First-principles data

r2SCAN meta-GGA run on tetragonal ordered Rb0.8K0.2F (space group I4/m) finished: magnetization M = 0.0 μ_B/atom
r2SCAN+rVV10 run on orthorhombic zinc orthoarsenite (space group Pbam) finished: magnetization M = 0.0 μ_B/atom